1. Ta(HN(CH3)2)(N(CH3)2)2N adsorbed on N-terminated ε-TaN(10-11): rev-vdW-DF2 closest Ta(ads)–N(surf) contact 2.08 angstrom, nearest-neighbour distance from adsorbate Ta to surface Ta 2.98 angstrom, closest N(ads)–Ta(surf) contact 2.04 angstrom, longest Ta-N bond length in the adsorbate 2.23 angstrom, longest C-N bond length in the adsorbate 1.48 angstrom